First-principles data

Formula, Space group, Case, Functional, Remark, Result
gaseous Mo(CO)(PMe3), -, name: carbonyl(trimethylphosphine)molybdenum, ωB97M-V//ωB97X-D3(BJ), -, ΔE for cation relaxation from the neutral equilibrium structure -0.59 eV
PtTl₂, #140, cell and coordinates from the r²SCAN meta-GGA, PBEsol + Boltzmann transport with a constant mean free path, the same calculation in r2SCAN missed its lab check; a component's sign depends on the scattering that is assumed, "low-field Hall coefficient R0 for H ∥ a at T = 295 K -2.68 ×10⁻¹⁰ m³/C; low-field ordinary Hall coeff. (295 K, B ∥ c, n-type negative) -5.77 ×10⁻¹⁰ m³/C; direction-averaged ordinary low-field Hall coefficient RH at 295 K (negative for electrons) -3.71 ×10⁻¹⁰ m³/C"
O-vacancy defect near the interface of an amorphous HfO₂ film on amorphous In₃GaZn₂O₈, -, at a depth of 0.5 Å in amorphous In₃GaZn₂O₈ from interface 1, TASK, one site in one model; shallow levels aren't counted; a lower structure may be missing, equilibrium charge state for EF = E_VBM of a-In₃GaZn₂O₈ 2 e; charge state of lowest formation energy at the conduction band minimum of amorphous In₃GaZn₂O₈ 0.00 e
gaseous HfCpCl2F, -, -, ωB97X-D3(BJ), -, permanent electric dipole moment (μ) 4.11 D